DFT results

* β-ZnP2 in P21/c: DFT (r2SCAN) net spin moment 0.00 Bohr magnetons per atom
* barium aluminum borate difluoride in No. 190: DFT (r2SCAN) net spin moment 0.00 Bohr magnetons per atom
* V2Mn3Al in Cmmm: DFT (r2SCAN) net spin moment 0.67 Bohr magnetons per atom
* ZrPd<sub>2</sub> in No. 71: r2SCAN+rVV10 net spin moment 0.00 Bohr magnetons per atom
* La<sub>3</sub>Ir<sub>2</sub>O in No. 15: DFT (r2SCAN) net spin moment 0.00 Bohr magnetons per atom
* stibivanite-2O (VSb<sub>2</sub>O<sub>5</sub>): r2SCAN+U net spin moment 0.00 Bohr magnetons per atom
* MgGe(BO<sub>3</sub>)<sub>2</sub> in No. 148: DFT (r2SCAN) net spin moment 0.00 Bohr magnetons per atom
* Li<sub>2</sub>Pt in No. 191: DFT (r2SCAN) net spin moment 0.00 Bohr magnetons per atom
* Pu2AlSi2 in Immm: DFT (r2SCAN) (remark: the magnetic order is undecided) net spin moment 2.20 Bohr magnetons per atom
* rutile germanium(IV) oxide: r2SCANh net spin moment 0.00 Bohr magnetons per atom
* Sr<sub>2</sub>La<sub>2</sub>O<sub>5</sub> in No. 15: DFT (r2SCAN) net spin moment 0.00 Bohr magnetons per atom
* Sc<sub>2</sub>CBr<sub>2</sub> in No. 166: HSE06+D3 net spin moment 0.00 Bohr magnetons per atom